{"compound": "N2H4(a) → NH2NH(a) + H(a) on Ir(211) precovered with 1.6 hexafluoroacetylacetonato ligands/nm²", "system": "1.82 nm² cell, hfac: hexafluoroacetylacetonate", "method": "optB88-vdW//rev-vdW-DF2", "remark": "the same calculation in rev-vdW-DF2 missed its lab check on clean surfaces' barriers; the clean surface's cell may differ in width", "ΔΔE_TS (covered − clean, each vs. gas phase) [eV]": -0.30}